Formula, Space group, Theory, Remark, Result
mixed-valence perovskite AuCsI3, -, PBE, doubtful, average I nearest-neighbor distance 2.693 Å
Sn4P4I3Br, Cm, PBEsol, -, average I nearest-neighbor distance 2.956 Å; average Br nearest-neighbor distance 2.818 Å
Au2Cs2I5Br, Fmm2, PBE, doubtful, average I nearest-neighbor distance 2.685 Å
SnPI, Cm, PBEsol, -, average I nearest-neighbor distance 2.960 Å
RbAuI3, C2/m, PBEsol, doubtful, average I nearest-neighbor distance 2.650 Å